crystal & symmetry & system & method & remark & result \\
\hline
Suzuki-type Li6MgCl8 & - & neutral Cl monovacancy (VCl) (5-fold site), relative to the pure elements, supercell of 30 atoms & DFT-r2SCAN & doubtful: it includes the strain energy of another functional's geometry & energy of formation 4.87 eV \\
InGa2Al2As5 & R3m & (11-20) surface, 8.1 Å film & revPBE & - & CBM depth below vacuum 3.78 eV \\